Simulation summary

When MoRu₅Si₄ (P4/mmm, no. 123) is calculated with AM05, the formation energy from the elements is -0.64 eV atom⁻¹.